Simulation summary

Task: estimate the r²SCAN result for a (010)-oriented V₃Mo surface in Cmcm, no. 63 (film thickness 12.6 Å).
Answer: density of electronic states g(E) within roughly 0.2 eV on either side of the Fermi level 1.351 states/eV per atom

Q: What does r²SCAN give for a slab cut parallel to the (112̄0) plane of MgYAu₄Zn₂ (approx. thickness 9 Å, Cd instead of the outermost Au)?
A: The density of electronic states g(E) within roughly 0.2 eV on either side of the Fermi level is 0.365 states/eV per atom.

Task: estimate the HISS result for the (010) surface of ZrAgAl in Cmcm (8.0 Å film).
Answer: density of electronic states g(E) within roughly 0.2 eV on either side of the Fermi level 0.368 states/eV per atom

Q: What does BEEF-vdW give for U₂Rh₂In in P4/mbm, no. 127?
A: The density of electronic states g(E) within roughly 0.2 eV on either side of the Fermi level is 1.944 states/eV per atom, the spin polarization ratio near the Fermi energy is 61.64 % and the maximum local spin moment is 1.906 μB.

Q: What does DFT-LDA give for a (101̄0)-oriented LaVN₂ surface in P3₁21, no. 152 (film thickness 16.0 Å)?
A: The density of electronic states g(E) within roughly 0.2 eV on either side of the Fermi level is 0.579 states/eV per atom, the spin polarization ratio near the Fermi energy is -4.36 % and the maximum local spin moment is 1.159 μB.

Q: What does HSE give for a (100)-oriented CeFe₂P₂ surface in I4/mmm, no. 139 (film thickness 5.7 Å)?
A: The density of electronic states g(E) within roughly 0.2 eV on either side of the Fermi level is 0.629 states/eV per atom.

Q: What does mBEEF give for IrAl₆Si₂ in P6̄2m, no. 189?
A: The density of electronic states g(E) within roughly 0.2 eV on either side of the Fermi level is 0.191 states/eV per atom.

Q: What does optB86b-vdW give for Ti₂RhSi₂ in P4/mbm, no. 127?
A: The density of electronic states g(E) within roughly 0.2 eV on either side of the Fermi level is 0.577 states/eV per atom.

Task: estimate the r²SCAN result for a (110)-oriented Pt₄Pd₄Bi surface in I4/mmm, no. 139 (film thickness 12.0 Å).
Answer: density of electronic states g(E) within roughly 0.2 eV on either side of the Fermi level 1.016 states/eV per atom

Task: estimate the GGA-PBEsol result for a (010)-oriented MgSc₅Se₆ surface in C2/m, no. 12 (film thickness 17.2 Å).
Answer: density of electronic states g(E) within roughly 0.2 eV on either side of the Fermi level 0.553 states/eV per atom

Task: estimate the DFT-LDA result for Nb₅IrRh₄ in P4/mmm, no. 123.
Answer: density of electronic states g(E) within roughly 0.2 eV on either side of the Fermi level 0.836 states/eV per atom

Task: estimate the GGA-PBEsol result for U2TlSe6 in Immm.
Answer: density of electronic states g(E) within roughly 0.2 eV on either side of the Fermi level 1.445 states/eV per atom, spin polarization ratio near the Fermi energy 91.74 % and maximum local spin moment 1.688 μB